{"formula": "tetragonal Y2Ir4Ge3Si", "sg": "P-4m2, #115", "case": "neutral vacant yttrium site, 40-site supercell", "xc": "r²SCAN", "electronic DOS in a window of about ±0.4 eV centered on the Fermi energy [states/eV per atom]": 0.477}
{"formula": "L10 NiFe", "xc": "MN15-L", "electronic DOS in a window of about ±0.4 eV centered on the Fermi energy [states/eV per atom]": 0.606, "near-EF spin polarization [%]": -59.32, "largest local spin magnetic moment μ_spin [μ_B]": 3.029, "experiment": "Fe0.5Ni0.5 (alloy, Fm-3m): ordered moment = 2.54 μB (single crystal, for Fe, 300 K, disordered, neutron scattering)"}
{"formula": "tetragonal RhPt8", "sg": "I4/mmm, #139", "xc": "optB86b-vdW", "electronic DOS in a window of about ±0.4 eV centered on the Fermi energy [states/eV per atom]": 1.590}
{"formula": "tetragonal Hf2PtSi2", "sg": "P4/mbm, #127", "case": "neutral platinum on the hafnium site, 40-site supercell", "xc": "r²SCAN", "electronic DOS in a window of about ±0.4 eV centered on the Fermi energy [states/eV per atom]": 0.338}
{"formula": "orthorhombic MnFeAl12", "sg": "Amm2, #38", "xc": "BEEF-vdW", "electronic DOS in a window of about ±0.4 eV centered on the Fermi energy [states/eV per atom]": 0.308}
{"formula": "rhombohedral Sc8Bi3AsTe4", "sg": "R-3m, #166", "case": "neutral bismuth on the tellurium site (site 2 of 2), 32-site supercell", "xc": "BEEF-vdW", "electronic DOS in a window of about ±0.4 eV centered on the Fermi energy [states/eV per atom]": 0.544}
{"formula": "orthorhombic ZrTi2N4", "sg": "Cmcm, #63", "xc": "MS0", "electronic DOS in a window of about ±0.4 eV centered on the Fermi energy [states/eV per atom]": 0.068}
{"formula": "Sc3CoGa3Ge2", "sg": "P31m", "case": "Cu substituting for Ge, 1 in 6", "xc": "r²SCAN-L", "electronic DOS in a window of about ±0.4 eV centered on the Fermi energy [states/eV per atom]": 0.336}
{"formula": "trigonal Mg7In2", "sg": "P-31m, #162", "xc": "GGA-PBEsol", "electronic DOS in a window of about ±0.4 eV centered on the Fermi energy [states/eV per atom]": 0.400}
{"formula": "tetragonal CaY2Au3", "sg": "P4/mmm, #123", "xc": "LDA", "electronic DOS in a window of about ±0.4 eV centered on the Fermi energy [states/eV per atom]": 0.630}
{"formula": "tetragonal Y2BiO2", "sg": "I4/mmm, #139", "case": "hafnium substitutional on yttrium, dopant: Hf, 25%", "xc": "r²SCAN+SOC", "remark": "doubtful: the average over energy may be far from the value at the Fermi level itself, and can even change the other way", "electronic DOS in a window of about ±0.4 eV centered on the Fermi energy [states/eV per atom]": 0.192}
{"formula": "rhombohedral SrCa2Zn2Ga2", "sg": "R-3m, #166", "case": "neutral vacant zinc site, 28-site supercell", "xc": "vdW-DF3-opt2", "electronic DOS in a window of about ±0.4 eV centered on the Fermi energy [states/eV per atom]": 0.494}
{"formula": "hexagonal CaCuSb", "sg": "P6_3/mmc, #194", "case": "neutral vacant antimony site, 24-site supercell", "xc": "LDA", "electronic DOS in a window of about ±0.4 eV centered on the Fermi energy [states/eV per atom]": 0.226}
{"formula": "monoclinic Sc6Ag5Bi", "sg": "C2/m, #12", "case": "niobium substitutional on scandium (next to 6 Ag, 2 Bi and 6 Sc), 1/12 substitution", "xc": "HSEsol", "electronic DOS in a window of about ±0.4 eV centered on the Fermi energy [states/eV per atom]": 0.566}
{"formula": "tetragonal BaIrNiSi2", "sg": "I-4m2, #119", "xc": "HSE06", "electronic DOS in a window of about ±0.4 eV centered on the Fermi energy [states/eV per atom]": 0.423}
{"formula": "rhombohedral LaNiO3", "xc": "OFR2", "electronic DOS in a window of about ±0.4 eV centered on the Fermi energy [states/eV per atom]": 0.314}
{"formula": "tetragonal Y4AuAg3", "sg": "P4/mmm, #123", "case": "neutral gold self-interstitial, 32-site supercell", "xc": "GGA-PBEsol", "electronic DOS in a window of about ±0.4 eV centered on the Fermi energy [states/eV per atom]": 0.703}
{"formula": "Sc3Ir2Cu", "sg": "Cmmm", "case": "neutral Ir vacancy, 24-atom cell", "xc": "r²SCAN", "electronic DOS in a window of about ±0.4 eV centered on the Fermi energy [states/eV per atom]": 0.536}
{"formula": "trigonal Ba3ScZr2O9", "sg": "P-3m1, #164", "xc": "GGA-PBEsol", "electronic DOS in a window of about ±0.4 eV centered on the Fermi energy [states/eV per atom]": 0.618}
{"formula": "orthorhombic CsUCuS3", "sg": "Cmcm, #63", "case": "cadmium substitutional on copper, dopant: Cd, 25%", "xc": "r²SCAN", "electronic DOS in a window of about ±0.4 eV centered on the Fermi energy [states/eV per atom]": 0.317, "near-EF spin polarization [%]": 99.97, "total spin magnetic moment of the cell [μ_B]": 9, "largest local spin magnetic moment μ_spin [μ_B]": 2.252}
{"formula": "trigonal Ta2Mo2Se5Te3", "sg": "P3m1, #156", "xc": "r²SCAN", "electronic DOS in a window of about ±0.4 eV centered on the Fermi energy [states/eV per atom]": 0.277, "near-EF spin polarization [%]": -3.92, "largest local spin magnetic moment μ_spin [μ_B]": 0.427}
{"formula": "SnGe3", "sg": "C2", "xc": "SCAN", "electronic DOS in a window of about ±0.4 eV centered on the Fermi energy [states/eV per atom]": 0.048}
{"formula": "Pd2TeSe6", "sg": "P-31m", "case": "Pb substituting for Pd, 1 in 6", "xc": "r²SCAN", "electronic DOS in a window of about ±0.4 eV centered on the Fermi energy [states/eV per atom]": 0.402}
{"formula": "monoclinic Ti4RhBi2", "sg": "C2/c, #15", "xc": "TM", "remark": "doubtful: the average over energy may be far from the value at the Fermi level itself, and can even change the other way", "electronic DOS in a window of about ±0.4 eV centered on the Fermi energy [states/eV per atom]": 1.023}